formula & space group & case & functional & remark & result \\
\hline
Ag4WS5 & I-4 & - & r2SCAN+rVV10 & - & bulk modulus 36 GPa \\
sodium molybdate & No. 70 & - & an optimally tuned hybrid (PBE-based) & - & tuned share of exact exchange at short range 28.0 %; spread of the Wannier function that it's tuned on 3.11 Å² \\
Sb2SiO5 & P21/c & - & HSE06 hybrid DFT & - & calculated least direct gap 4.32 eV; calculated band gap with spin-orbit coupling 4.18 eV \\
RhCo$_7$As$_{16}$O$_{48}$ & No. 12 & - & r2SCAN+U & - & largest atomic moment 2.67 μB; magnetisation 0.03 T; lead of parallel spins over the best other order -7 meV per magnetic atom \\
Li$_2$SiTeS$_2$ & No. 36 & (100) slab, against: water & band alignment (HSE06, as a correction to r2SCAN+rVV10) & about 0.6 eV less on a face of like energy & margin for making hydrogen at pH 7 by HSE06 1.35 eV \\
NaSi$_6$N$_4$ & No. 9 & neutral missing nitrogen atom (VN), N-rich & r2SCAN meta-GGA & - & formation energy 4.63 eV \\
TaCu$_{16}$Gd$_7$O$_{32}$ & No. 1 & - & r2SCAN+U & - & shear modulus 61 GPa; Young's modulus 160 GPa \\
Co10GeB3 & Fm-3m & - & r2SCAN meta-GGA & - & density 8.36 g/cm³; energy above competing phases 61 meV/atom; cohesive energy 5.06 eV/atom; states at Fermi level 1.08 per eV per atom \\